| crystal | case | functional | remark | result |
|---|---|---|---|---|
| amorphous Si3N4 with surface densities of 4.3 NH2 and 4.3 NH per nm² | MoO2Cl2 adsorbed on a full inhibitor layer of butanoic acid (bound by nPrCOOH + NH2* → C4H7O2* + NH3; 4.3 per nm²), less one molecule per cell,, 1.16 nm² supercell | transition-state theory on rev-vdW-DF2//r²SCAN+rVV10 | not checked against measurements; one patch of a glass that a learned potential made; the slab has a lower form; with estimated vibrations | Arrhenius desorption activation energy of the intact molecule at 400 °C 0.67 eV; log10 k_des (k_des in s⁻¹) for desorption of the intact molecule at 250 °C 11.4; log10 k_des (k_des in s⁻¹) for desorption of the intact molecule at 400 °C 12.8 |
| Ru(0001) surface with a 1/4 ML p(2×2) oxygen adlayer in hcp hollow sites | C atom (bonded to 3 H and C; one of 4 alike) of intact adsorbed SiH3(NiPr2), θ = 0.99 nm⁻² | r²SCAN on r²SCAN+rVV10 geometries | at best metastable, as a reacted form is lower | Bader effective charge of carbon in the ground state 0.02 e; spread of the C 1s initial-state shifts across like atoms (highest minus lowest) 0.16 eV |
| silicon-I | gold in an interstitial position, M_tot = 0 μ_B at q = +1, M_tot = 1 μ_B at q = 0 | HISS | one charge is never the lowest (negative U); one vibration describes it poorly; such values missed their lab check | Huang–Rhys factor in charge state +1, starting from the geometry of charge state 0 27; effective phonon energy at charge +1, +1/0 configuration coordinate 6 meV; effective phonon energy at charge 0, +1/0 configuration coordinate 8 meV |
| pristine monoclinic HfO2(-111) | reaction Hf(dmae)* + Hdmae(g) → Hf(dmae)2* + H* (on O) (dmae = 2-dimethylaminoethoxide) at a top Hf atom (originally bonded to 6 O), 1.31 nm² surface cell | HSE06-D3(BJ)//r²SCAN+rVV10 | not checked against measurements; a state may be metastable; crowded by its periodic images | reaction energy of the ligand's uptake -2.27 eV |